Simulation summary

[DFT-r2SCAN] KTl(SH)2 (I4/m): average atomic basin volume of potassium from Bader analysis = 21.1 Å³, average atomic basin volume of thallium from Bader analysis = 31.5 Å³, average atomic basin volume of hydrogen from Bader analysis = 6.4 Å³, average atomic basin volume of sulfur from Bader analysis = 30.9 Å³
[DFT-r2SCAN] Sc3Ag3Sb4 (I-43d): average atomic basin volume of scandium from Bader analysis = 13.0 Å³, average atomic basin volume of silver from Bader analysis = 22.0 Å³, average atomic basin volume of antimony from Bader analysis = 30.1 Å³
[DFT-r2SCAN] Zr5Ge3B (P63/mcm): average atomic basin volume of zirconium from Bader analysis = 15.0 Å³, average atomic basin volume of germanium from Bader analysis = 24.3 Å³, average atomic basin volume of boron from Bader analysis = 14.6 Å³
[DFT-r2SCAN] MnIn4SnS8 (R3m): average atomic basin volume of manganese from Bader analysis = 11.4 Å³, average atomic basin volume of indium from Bader analysis = 16.5 Å³, average atomic basin volume of tin from Bader analysis = 21.9 Å³, average atomic basin volume of sulfur from Bader analysis = 27.9 Å³
[r2SCAN+rVV10] As8Te3 (R-3m): average atomic basin volume of arsenic from Bader analysis = 22.2 Å³, average atomic basin volume of tellurium from Bader analysis = 30.4 Å³
[r2SCAN+rVV10] BaAgTaS4 (P21/m): average atomic basin volume of silver from Bader analysis = 20.5 Å³, average atomic basin volume of barium from Bader analysis = 27.1 Å³, average atomic basin volume of tantalum from Bader analysis = 13.7 Å³, average atomic basin volume of sulfur from Bader analysis = 29.5 Å³
[DFT-r2SCAN] SrRhAs2 (Cmcm): average atomic basin volume of strontium from Bader analysis = 18.6 Å³, average atomic basin volume of rhodium from Bader analysis = 19.5 Å³, average atomic basin volume of arsenic from Bader analysis = 23.6 Å³
[r2SCAN+rVV10] La6BiP2Te3 (C2/m): average atomic basin volume of lanthanum from Bader analysis = 24.1 Å³, average atomic basin volume of bismuth from Bader analysis = 43.2 Å³, average atomic basin volume of phosphorus from Bader analysis = 34.1 Å³, average atomic basin volume of tellurium from Bader analysis = 43.0 Å³
[DFT-r2SCAN] Gd3RhAl3Ge2 (P-62m): average atomic basin volume of gadolinium from Bader analysis = 17.9 Å³, average atomic basin volume of rhodium from Bader analysis = 31.5 Å³, average atomic basin volume of aluminum from Bader analysis = 12.6 Å³, average atomic basin volume of germanium from Bader analysis = 29.0 Å³
[DFT-r2SCAN] MgZr2Nb (P4/mmm): average atomic basin volume of magnesium from Bader analysis = 12.2 Å³, average atomic basin volume of zirconium from Bader analysis = 23.1 Å³, average atomic basin volume of niobium from Bader analysis = 27.3 Å³
[DFT-r2SCAN] V6IrGa (Pm-3): average atomic basin volume of vanadium from Bader analysis = 11.3 Å³, average atomic basin volume of iridium from Bader analysis = 22.5 Å³, average atomic basin volume of gallium from Bader analysis = 17.1 Å³
[DFT-r2SCAN] Ti2Ta6V (C2/m): average atomic basin volume of titanium from Bader analysis = 11.6 Å³, average atomic basin volume of tantalum from Bader analysis = 20.1 Å³, average atomic basin volume of vanadium from Bader analysis = 13.6 Å³